When tetragonal AlInAs2(001) [zincblende (100)] on a tetragonal BiOF(001) substrate is calculated with r2SCAN+rVV10 with HSE06 band edges, the valence offset (film less substrate) is 3.25 eV. We ran r2SCAN with HSE06 band edges on the crystalline Pd3Pt/a-Al2O3 interface, with 7 interfacial O atoms per nm² (remark: a learned potential made the glass; doubtful) and found that its hole barrier is 1.574 eV. When the cubic HfPdSn(110)/cubic TmNiSb(110) interface is calculated with r2SCAN+rVV10, the work of separation is 3.78 J/m², the shortest distance across is 2.56 Å and the interface dipole is 0.77 eV. We ran r2SCAN+rVV10 on the cubic Ti3AlC(100)/cubic InSb(100) interface and found that its shortest distance across is 2.76 Å and its interface dipole is 0.28 eV. We ran r2SCAN+rVV10 on Fm-3m SnTe(110) on P-43m Cu3TaSe4(110) and found that its work of separation is 0.65 J/m², its shortest distance across is 2.49 Å and its interface dipole is -0.11 eV. We ran r2SCAN with HSE06 band edges on TiCu on SiGe(110) (remark: this method failed its lab check) and found that its electron barrier is 0.45 eV and its hole barrier is 0.59 eV. We ran r2SCAN+rVV10 on a Pt(111) coating on corundum-type In2O3(11−20) (remark: this method failed a lab check: a work of adhesion's change between two substrates) and found that its work of separation is 1.63 J/m², its work of adhesion (at most twice the metal's surface energy) is 1.63 J/m² and its contact angle is 103 degrees. When CaSi on Si(110), with segregated Se is calculated with r2SCAN with HSE06 band edges (remark: this method failed its lab check), the electron barrier is 0.70 eV and the hole barrier is 0.42 eV. When the cubic ZrN(100)/rhombohedral RbHoS2(10-11) interface is calculated with r2SCAN+rVV10 (remark: this method failed a lab check: work of separation), the work of separation is 0.49 J/m². When the Ru3Zn/a-ZrO2 interface is calculated with r2SCAN meta-GGA (remark: a learned potential made the glass), the work function of the parted electrode is 4.350 eV and the unrelaxed work of separation is 1.518 J/m². When the rhombohedral RbPrSe2(10-11)/tetragonal AuBr(001) interface is calculated with r2SCAN+rVV10, the work of separation is 0.20 J/m², the shortest distance across is 3.30 Å and the interface dipole is -0.46 eV. When AlAs(110) covered by PtSn4 is calculated with r2SCAN with HSE06 band edges (remark: this method failed its lab check), the electron barrier is 1.00 eV and the hole barrier is 0.99 eV. When 4H-SiC(0001) covered by La is calculated with r2SCAN with HSE06 band edges (remark: this method failed its lab check), the electron barrier is 1.06 eV and the hole barrier is 2.07 eV. We ran r2SCAN meta-GGA on SiGe(001) covered by Ti3Cu4 and found that its interface energy is -0.36 J/m². We ran r2SCAN+rVV10 with HSE06 band edges on tetragonal Ba2PbO4(110) on a tetragonal YPO4(100) substrate and found that its valence offset (film less substrate) is 1.91 eV and its conduction offset (film less substrate) is -3.55 eV. We ran r2SCAN meta-GGA on P in place of Si at the interface of PtSi(001) on Si(001) (0.84×10¹⁴ per cm²) (remark: the Fermi level reaches a band edge; an idealized interface; this method failed its lab check) and found that its shift of the electron barrier (doped less clean) is -0.17 eV. When I4/mmm Ca4As2O(001) on P-1 Fe3Al2Si3(001) is calculated with r2SCAN+rVV10 with HSE06 band edges, the valence offset (film less substrate) is -0.29 eV and the conduction offset (film less substrate) is 0.57 eV. When Sc on Ge(001) is calculated with r2SCAN meta-GGA, the interface energy is -3.70 J/m². When the KTaO3/AgNbO3 heterojunction on a (001) AgNbO3 substrate is calculated with a dielectric-dependent hybrid+SOC (remark: this method failed a lab check: barrier for electrons), the electron barrier from the first layer into the second is -0.574 eV. We ran r2SCAN with hybrid band edges, after melting in r2SCAN on an a-Al2O3 gate dielectric on SiGe (remark: this method failed its lab check) and found that its electron barrier is 2.037 eV and its hole barrier is 4.332 eV. We ran r2SCAN meta-GGA on InGaP2(110) covered by NiSi and found that its interface energy is 1.13 J/m². When tetragonal MgGeAs2(110) on a tetragonal AgInS2(110) substrate is calculated with HSE06 hybrid DFT (remark: not checked against measurements), the valence offset (film less substrate) is 0.67 eV and the conduction offset (film less substrate) is 0.74 eV. When GaN(000-1) covered by ZrW2 is calculated with r2SCAN meta-GGA, the interface energy is -0.21 J/m². We ran r2SCAN meta-GGA on Sb_Si at the NiSi(010)/Si(001) interface (1.69×10¹⁴ atoms/cm²) (remark: an idealized interface; this method failed its lab check) and found that its energy relative to the main interface site (in place of Si, in the interior of Si) is 0.78 eV, its energy relative to the main interface site (in place of Si, in the seventh atomic layer of Si) is 0.67 eV, its energy relative to the main interface site (in place of Si, in the third atomic layer of Si) is 0.27 eV, its energy relative to the main interface site (in place of Si, in the second atomic layer of Si) is 0.15 eV, its energy relative to the main interface site (in place of Si, in the first atomic layer of Si) is 0.00 eV and its energy relative to the main interface site (in place of Si, in the interior of NiSi) is 1.12 eV. We ran r2SCAN+rVV10 on the orthorhombic Ag3Sn(100)/trigonal HfTe2(0001) interface and found that its work of separation is 0.51 J/m², its shortest distance across is 3.03 Å and its contact potential is -0.29 eV. When a cubic LaRh2(100)/cubic RuS2(100) Schottky contact is calculated with r2SCAN+rVV10 with HSE06 band edges (remark: this method failed a lab check: a barrier's change between two metals on one substrate), the electron barrier is 0.30 eV and the hole barrier is 1.45 eV. When Au2Bi on ZnO(0001) is calculated with r2SCAN with HSE06 band edges (remark: this method failed its lab check), the electron barrier is 0.19 eV and the hole barrier is 2.31 eV. When the tetragonal ThCl4(001)/tetragonal ThOS(001) interface is calculated with r2SCAN+rVV10, the work of separation is 0.54 J/m², the shortest distance across is 2.74 Å and the interface dipole is -0.41 eV. When C49-TiSi2(010)/Si(001) interface with C substituted for Si (1.69×10¹⁴ atoms/cm²) is calculated with HSE06 hybrid DFT (remark: another sort of site lies lower; the contact is strongly strained; a lone dopant may differ; an idealized interface; the same calculation in r2SCAN failed its lab check), the segregation energy (from the interior of Si) is -0.60 eV, the segregation energy (from the interior of C49-TiSi2) is -0.71 eV and the partition energy (inside C49-TiSi2 less inside Si) is 0.11 eV. When the Sr0.5Pb0.5Zr0.75Sn0.25O3/KNbO3 heterojunction on a (001) KNbO3 substrate is calculated with a dielectric-dependent hybrid+SOC, the hole barrier from the first layer into the second is 0.744 eV, the calculated first layer's gap is 4.035 eV and the calculated second layer's gap is 2.889 eV. We ran r2SCAN+rVV10 on the tetragonal YSi2(001)/tetragonal Ga2AsP(001) [zincblende (100)] interface (remark: this method failed a lab check: work of separation) and found that its work of separation is 1.64 J/m². We ran r2SCAN+rVV10 on C2/m Ga4GeO8(001) on I-42d CuInTe2(110) and found that its work of separation is 0.91 J/m², its shortest distance across is 2.03 Å and its interface dipole is 0.77 eV.